Calculated properties

crystal & space group & case & theory & result \\
\hline
Co3Fe2Ge & P-3m1 & - & r2SCAN & density 8.64 g/cm³; energy above competing phases 2 meV/atom; cohesive energy 4.77 eV/atom; states at Fermi level 0.20 per eV per atom \\
BiInS2 & P21/m & - & r2SCANh & computed least direct gap 0.44 eV; density 6.02 g/cm³; energy above competing phases 21 meV/atom \\
V32N3 & P2/m & (10-2) surface & r2SCAN & surface energy 2.59 J/m² \\
InY3N2 & P63/mmc & - & HSE06 & energy of formation -1.37 eV per atom \\